Calculations on potassium fluoride (space group Fm-3m) with PBE yield a P-wave velocity of 4.60 km/s, a transverse sound velocity of 2.62 km/s and a θD of 318 K. As measured, it has a longitudinal speed of sound of 4.618 km/s (rock salt, 295 K, Hill average of single-crystal constants, ultrasonic pulse), a transverse speed of sound of 2.549 km/s (rock salt, 300 K, Hill average of single-crystal constants, ultrasonic pulse) and a Debye temperature of 333 K (rocksalt, calorimetric, low-temperature limit).